First-principles data

1. CrO4V (Pmn2_1), on the lattice of CrNbO4: GGA-PBEsol mean nearest-neighbor separation 1.884 Å, average nearest-neighbor distance at the 6-coordinate V site 1.952 Å
2. NbS2, sheet: GGA-PBEsol mean nearest-neighbor separation 2.460 Å, vertical distance between the top and bottom atoms 3.114 Å, a 3.300 Å, average nearest-neighbor distance at the 3-coordinate S site 2.460 Å
3. Sn2V (Fddd), +1.6% uniaxial strain along [010], other dimensions held: GGA-PBEsol mean nearest-neighbor separation 2.778 Å, smallest first-neighbour distance of tin 2.766 Å, maximum distance from Sn to its first-shell neighbors 3.539 Å
4. spinel CdIn2O4 (Fd-3m), +2.4% biaxial strain in the (001) plane, other dimensions held: GGA-PBE mean nearest-neighbor separation 2.238 Å, smallest first-neighbour distance of oxygen 2.230 Å, maximum distance from O to its first-shell neighbors 2.281 Å
5. monoclinic O2Zr (P2_1/c), +2% biaxial strain in the (001) plane, other dimensions held: GGA-PBEsol mean nearest-neighbor separation 2.108 Å, smallest first-neighbour distance of oxygen 2.075 Å, maximum distance from O to its first-shell neighbors 2.321 Å
6. ClCrO, atomically thin sheet, +0.8% biaxial strain in its plane: GGA-PBEsol mean nearest-neighbor separation 2.090 Å, vertical distance between the top and bottom atoms 5.011 Å, smallest first-neighbour distance of oxygen 1.980 Å, maximum distance from O to its first-shell neighbors 2.019 Å
7. ordered Sn0.25Ge0.75O2 (C2/m), on the lattice of SnSi3O8: LDA mean nearest-neighbor separation 1.822 Å, average nearest-neighbor distance at the 6-coordinate Ge site 1.825 Å
8. C2InLu6Zn (P4/mmm), +2.25% shear strain between [001] and [110]: GGA-PBEsol mean nearest-neighbor separation 2.540 Å, smallest first-neighbour distance of indium 3.321 Å, maximum distance from In to its first-shell neighbors 3.364 Å
9. Al3C4Ta2 (P6_3/mmc), +2% biaxial strain in the (11-20) plane, other dimensions held: r²SCAN mean nearest-neighbor separation 2.069 Å, smallest first-neighbour distance of tantalum 2.221 Å, maximum distance from Ta to its first-shell neighbors 2.510 Å
10. Ag2Au3Sn (C2/m), on the lattice of Au3In2Sn: GGA-PBEsol mean nearest-neighbor separation 2.746 Å, average nearest-neighbor distance at the 9-coordinate Ag site 2.974 Å
11. O4VW (Cmmm), on the lattice of TiVO4: GGA-PBE mean nearest-neighbor separation 1.914 Å, average nearest-neighbor distance at the 6-coordinate W site 1.972 Å
12. C7Si6Sn (R3m), +3% biaxial strain in the (0001) plane, other dimensions held: r²SCAN mean nearest-neighbor separation 1.908 Å, smallest first-neighbour distance of carbon 1.852 Å, maximum distance from C to its first-shell neighbors 2.075 Å